r2SCAN+rVV10 predicts that a random alloy of Rh0.133Pb0.867Se [Fm-3m, No. 225] (remark: The cell didn't keep the structure that is given, since its atoms moved up to 1.2 Å from their sites, so its values are those of a distorted form) has a volume of 27.4 Å³ per atom.

HSE06 predicts that a nitrogen–niobium defect pair (N_O–Nb_Zr) in monoclinic zirconium oxide (remark: N_O–Nb_Zr(+6) may not be converged; shallow levels aren't counted) has a highest stable charge of 6 e.